First-principles data

According to hybrid DFT (HSE06), a defect pair of a sulfur-for-carbon substitution and a titanium-for-silicon substitution in 4H-SiC (4H polytype, charge 0, spin 1, on the quasi-cubic site of C and the quasi-cubic site of Si, about C3v symmetry, nucleus: Ti with 4 C at 2.05 to 2.50 Å and 1 S at 2.31 Å, part of the defect and with the most spin) (remark: transition-metal guests' couplings missed their lab check; much of the isotropic part may be the PAW potential's error; the orbital term is left out, and may be large) has a ⁴⁷Ti isotropic hyperfine coupling constant of 24.6 MHz.
According to hybrid DFT (HSE06), a rhenium-for-titanium substitution in rutile TiO2 (charge 0, spin 3/2, about D2h symmetry, nucleus: Ti with 6 O at 1.93 to 1.99 Å, 3.57 Å from the atom with the most spin, mean of 4 alike) (remark: hardly checked against measurements for such a metal; much of the isotropic part may be the PAW potential's error; the orbital term is left out, and may be large) has a ⁴⁷Ti isotropic hyperfine coupling constant of -0.89 MHz.